{"compound": "C on Ga's site with added H near the interface of Si3N4 on the polar faces of GaN", "system": "depth 3.7 Å in the GaN, Ga-polar (0001) face against Si3N4, interface 1", "method": "r²SCAN", "remark": "one site in one model; not checked against measurements", "binding energy of H (positive for bound) referenced to the H interstitial 4.9 Å deep in GaN, EF at the conduction-band minimum of GaN [eV]": 2.98}